Calculated properties

When the (101̄0) surface plane of Nb₂C in P3̄m1 (10.8 Å film) is calculated with r²SCAN, the mean density of states in a window of roughly ±0.2 eV centred on EF is 0.568 states/eV per atom.
We ran r2SCAN+SOC on the (100) surface plane of TiVW in P4/nmm (6.2 Å film) and found that its mean density of states in a window of roughly ±0.2 eV centred on EF is 1.171 states/eV per atom.
We ran r²SCAN on the (110) surface plane of AuCu₃ in Pmmm (6.4 Å film) (remark: doubtful) and found that its mean density of states in a window of roughly ±0.2 eV centred on EF is 0.307 states/eV per atom.
We ran HISS on FeIr₂Pt in I4̄m2 and found that its mean density of states in a window of roughly ±0.2 eV centred on EF is 0.315 states/eV per atom, its spin polarization around the Fermi energy is 0.14 % and its maximum local spin moment is 3.665 Bohr magnetons.
We ran r2SCAN+SOC on the (010) surface plane of HfTiSi in Pnma (9.1 Å film) and found that its mean density of states in a window of roughly ±0.2 eV centred on EF is 0.896 states/eV per atom.
When a (001) film of Ta5Mo2 (about 14 Å thick ({310} on the underlying cubic axes), with V for the outermost Ta) is calculated with GGA-PBEsol, the mean density of states in a window of roughly ±0.2 eV centred on EF is 0.923 states/eV per atom.
We ran r²SCAN on the (100) surface plane of Ta₅Ru in C2/m (14.5 Å film) and found that its mean density of states in a window of roughly ±0.2 eV centred on EF is 0.878 states/eV per atom.
When the (112̄0) surface plane of V₂Mn₃CoSi₂ in R3m (9.9 Å film) is calculated with r²SCAN (remark: doubtful), the mean density of states in a window of roughly ±0.2 eV centred on EF is 0.405 states/eV per atom, the spin polarization around the Fermi energy is -57.22 % and the maximum local spin moment is 3.442 Bohr magnetons.
When PdPtGe in P6₃mc is calculated with mBEEF, the mean density of states in a window of roughly ±0.2 eV centred on EF is 0.334 states/eV per atom.
When the (001) surface plane of Y₃AlSe₂ in Immm (19.0 Å film) is calculated with GGA-PBEsol, the mean density of states in a window of roughly ±0.2 eV centred on EF is 0.298 states/eV per atom.
When the (110) surface plane of ordered Sr₀.₅Ca₂.₅Mg₂ in P4/mmm (11.1 Å film) is calculated with vdW-DF3-opt1, the mean density of states in a window of roughly ±0.2 eV centred on EF is 1.131 states/eV per atom.
When the (110) surface of MgScZr2 in P4mm (4.5 Å film) is calculated with rev-vdW-DF2, the mean density of states in a window of roughly ±0.2 eV centred on EF is 1.379 states/eV per atom.